Computed values

MoSnPtS6 (Cm) by r2SCAN+rVV10 => E_f -0.53 eV/atom
BaSr3O4 (Pm-3m, No. 221) by r2SCAN meta-GGA (remark: doubtful: two programs disagree under PBEsol) => low-frequency dielectric constant 30.5
Pt2InF8 (C2/m, No. 12), under biaxial strain of +3% in the (010) plane by r2SCAN meta-GGA => volume 16.0 A^3/atom
MgSeO4 (I-4, No. 82) by SevenNet-0 (machine-learned potential) (remark: without LO-TO splitting) => top zone-centre optical mode 861 cm^-1